DFT results

According to hybrid DFT (HSE06), $\mathrm{V_{Ta}}$ in lithium tantalum oxide LiTaO$_{2}$ [P6$_{3}$/mmc, #194] has a transition level ε(3-/2-) measured from the VBM of 2.19 eV and a transition level ε(3-/2-) measured down from the CBM of 0.50 eV.

According to PBE0, the $\mathrm{Ca_{Hf}}$–$\mathrm{Nb_{Hf}}$ center in m-HfO$_{2}$ has an association energy ($\mathrm{Ca_{Hf}}$′′ + $\mathrm{Nb_{Hf}}^{•}$ ⇌ ($\mathrm{Ca_{Hf}}$-$\mathrm{Nb_{Hf}}$)′, energy released on pairing) of 0.67 eV, an association energy ($\mathrm{Ca_{Hf}}$′′ + $\mathrm{Nb_{Hf}}^{×}$ ⇌ ($\mathrm{Ca_{Hf}}$-$\mathrm{Nb_{Hf}}$)′′, energy released on pairing) of 0.14 eV and an association energy ($\mathrm{Ca_{Hf}}$′′ + $\mathrm{Nb_{Hf}}$′ ⇌ ($\mathrm{Ca_{Hf}}$-$\mathrm{Nb_{Hf}}$)′′′, energy released on pairing) of -0.39 eV.